DFT results

## CdSc2O4 (space group R3m)
PBEsol results
remark: doubtful
hole effective mass (harmonic mean over directions): 1.125 m_e

## ordered Cs0.5K0.5Cl (space group Cmcm), at the lattice parameters of CsAgCl2
revPBE+D3(BJ) results
hole effective mass (harmonic mean over directions): 2.314 m_e

## BaSnPCl (space group R3m)
PBE results
hole effective mass (harmonic mean over directions): 0.862 m_e

## Na2Nb2O3Se3 (space group R3), at the lattice parameters of Na2Nb2O3S3
r2SCAN+D3(BJ) results
hole effective mass (harmonic mean over directions): 0.538 m_e

## ordered Sn0.5Si0.5C (space group P3m1), ε = -3% along [0001], all other strain components zero
PBEsol results
hole effective mass (harmonic mean over directions): 0.497 m_e
strain energy: 16.27 meV/atom
tension-positive uniaxial stress: -13.23 GPa

## AlPb2TaO6 (space group Pmm2)
PBE results
hole effective mass (harmonic mean over directions): 0.507 m_e

## Zn3S2Se (space group I-4m2), -1% equibiaxial strain in (001)
LDA results
hole effective mass (harmonic mean over directions): 0.298 m_e
strain energy: 1.193 meV/atom
mean in-plane normal stress in the tension-positive convention: -0.987 GPa

## PtPdSe2S2, two-dimensional crystal, both in-plane lattice constants changed by +1.6%
GLLB-SC results
hole effective mass (harmonic mean over directions): 0.919 m_e